DFT results

| Formula | System | Theory | Change in cation energy upon geometry optimization from the neutral structure [eV] |
|---|---|---|---|
| gaseous ScEt2(NH2) | name: amidodiethylscandium | ωB97M-V//ωB97X-D3(BJ) | -0.74 |